Computed values

FePt2Ni [Cmmm, #65] (+2% biaxial strain in the (001) plane, other dimensions held) was studied in CHGNet 0.3.0 (machine-learned potential), where its energy relative to the unstrained structure equals 7.747 meV atom⁻¹ and its mean in-plane stress σ∥ (positive = tensile) equals 4.638 GPa.